First-principles data

Calculations on an extra Cu atom in amorphous TeO2 (charge +1, mean over cells' lowest sites) with r2SCAN meta-GGA (remark: this method missed its lab check; a learned potential made the glass) yield a distance between Cu and the closest atom of 1.88 Å.

With HSE06-D3(BJ)//r2SCAN+rVV10, we obtain for the reaction SiH3Cl(g) → SiH2Cl* + H* (dissociative adsorption) at two top atoms that surface each other across a trough (bare Si and bare Si) on hydrogen-passivated silicon (110) surface outside the reaction site (periodic surface cell, 1.25 nm²) (remark: r2SCAN+rVV10 missed its lab check on barriers) an activation barrier relative to the adsorbed state of 0.12 eV, an E$_{TS}$ relative to separated reactants of -0.24 eV, an energy barrier of the reverse step of 2.35 eV and an effective energy barrier (largest climb from any state to any later state on the path) of 0.12 eV.